Task: estimate the r²SCAN on HSE06 geometries result for the complex formed by a Si antisite on the C site and a Si antisite on the C site (Si_C–Si_C) in 4H-silicon carbide (4H polytype, charge +1, spin 1/2, on the hexagonal site of C and the hexagonal site of C, about Cs symmetry, nucleus: C with 4 Si at 1.81 to 1.92 Å, 3.21 Å from the atom with the most spin) (remark: in a test radical the isotropic part was over 25% off the all-electron value).
Answer: isotropic ¹³C hyperfine coupling a 3.71 MHz and axial ¹³C hyperfine coupling b (A∥ = a + 2b) 2.80 MHz

Q: What does HSE06 give for the complex formed by N at a substitutional site and Al at a substitutional site (N_C–Al_C) in C (carbon) (#227) (charge +1, spin 1/2, about Cs symmetry, nucleus: C with 4 C at 1.52 to 1.55 Å, 2.36 Å from the atom with the most spin, mean of 2 alike, the lower in isotropic coupling's size of 2 such) (remark: probably depends on the cell's size)?
A: The isotropic ¹³C hyperfine coupling a is 7.08 MHz, the axial ¹³C hyperfine coupling b (A∥ = a + 2b) is 3.28 MHz, the net spin on the atom (in its Voronoi cell) is 0.022 electrons, the net s spin on the atom (in its PAW sphere) is 0.002 electrons and the net p spin on the atom (in its PAW sphere) is 0.017 electrons.